Simulation summary

Calculations on a free-standing 2.92 nm thick (111) film of TaN [Fm-3m] (23 atomic layers, both faces Ta-terminated, 300 K, current along [10-1], by projection on atomic spheres) with r2SCAN yield a share of the ballistic conductance carried by surface states (over 75% of their weight within 5 Å of the surface) of 0.0 %.